First-principles data

formula, space group, theory, enthalpy of formation [eV/atom]
zircon-type ScPO4, I41/amd, HSE06 hybrid DFT, -3.1
AgSi2P3, Cmc21, HSE06+D3, -0.1
Zn2AsN3, Imm2, r2SCAN meta-GGA, -0.1
trigonal Si7P9H3, "P3, trigonal", r2SCAN meta-GGA, 0.0
KAlV3O8, Cm, r2SCAN+U, -2.6
Na3Au2, R-3c, r2SCAN meta-GGA, -0.3
rhombohedral YZrTe2, "R-3m, rhombohedral", r2SCAN meta-GGA, -1.1
cubic TaZn3, "Pm-3m, cubic", revTPSS, -0.1
monoclinic Pb2Ni3O8, "C2/m, monoclinic", r2SCAN+U, -0.9
rhombohedral BeAl10O16, "R3m, rhombohedral", r2SCAN meta-GGA, -3.2
MnNi8, I4/mmm, r2SCAN meta-GGA, -0.1
tetragonal CaMgFe3Si3N8, "P-4, tetragonal", r2SCAN meta-GGA, -0.8